{"formula": "Al2SrZn2", "sg": "I4/mmm", "xc": "r²SCAN", "energy of formation [eV per atom]": -0.33}